When Mn6ScSi6 (No. 191) is calculated with DFT-r2SCAN, the magnetic moment is 0.00 μB/atom. When Hf3Ir4Sc (No. 47) is calculated with DFT-r2SCAN, the mean Bader charge (Sc) is 1.62 e, the mean Bader charge (Hf) is 1.76 e and the mean Bader charge (Ir) is -1.72 e. We ran r2SCAN + SOC on BiCa2F (No. 14) and found that its valence spin splitting is 0.00 meV, its valence spin splitting coefficient α is 0.00 eV Å, its conduction spin splitting is 0.00 meV and its conduction spin splitting coefficient α is 0.00 eV Å. We ran r2SCAN+rVV10 on Ba6Bi2PSb (No. 14) and found that its energy above hull is 45 meV/atom, its cohesive energy is 3.67 eV/atom, its density is 5.05 g/cm³ and its formation energy with spin-orbit coupling is -1.181 eV/atom. We ran DFT-r2SCAN on CuMg2Pd (No. 123) and found that its unscreened plasma energy of free electrons is 7.84 eV, its least unscreened plasma energy over polarisations is 7.75 eV, its lowest plasmon is 8.25 eV, its plasmonic quality −ε1/ε2 at 633 nm is 2.0, its sunlight absorbed by an opaque piece is 19 % and its daylight through a 10 nm film is 39 %. When AgAl6Ba (No. 123) is calculated with DFT-r2SCAN, the mean Bader charge (Ba) is 1.11 e, the mean Bader charge (Ag) is -2.27 e and the mean Bader charge (Al) is 0.19 e. When SrCaIn2Br6 (R3) is calculated with r2SCAN+rVV10, the mean Bader charge (Sr) is 1.59 e, the mean Bader charge (Ca) is 1.57 e, the mean Bader charge (In) is 0.75 e and the mean Bader charge (Br) is -0.78 e. We ran DFT-r2SCAN on the 155Gd Mössbauer spectrum of Gd2MgCrO6 (P-1) and found that its isomer shift against a source in SmPd3 (Gd) is 0.56 mm/s, its quadrupole coupling (Gd) is -7.15 mm/s, its field gradient Vzz (Gd) is -16.3 ×10²¹ V/m² and its field gradient's asymmetry (Gd) is 0.51. When NH4Li(NH3)4PNH2S3·NH3 (No. 2) is calculated with DFT-HSE06, the computed least direct gap is 4.53 eV and the computed band gap with spin-orbit coupling is 4.48 eV. When InO4Pu (No. 65) is calculated with DFT-r2SCAN, the nearest neighbours (Pu–O) is 2.07 Å and the nearest neighbours (In–O) is 2.14 Å. We ran r2SCAN+rVV10 on TaBr2Cl2 (Immm) and found that its electron mass (along c) is 1.9 m_e, its electron mass (along a) is 2.8 m_e and its electron mass (along b) is 4.1 m_e. When Sb (Pmma) is calculated with r2SCAN+rVV10, the formation energy is 0.04 eV/atom. In the lab, Sb (amorphous, IV explosive) shows a formation enthalpy of 2.54 kcal/mol (298 K).